When HfCr4In3 (P4/mmm) is calculated with AM05, the net magnetic moment μ is 1.27 μB per atom.